First-principles data

r2SCAN meta-GGA run on Au2Co3Mn2NNi (No. 42) (remark: doubtful: it includes the strain energy of another functional's geometry) finished: energy of mixing from Mn2Ni4Au2N and Mn2Co4Au2N in the I4/mmm structure = 1.136 meV/atom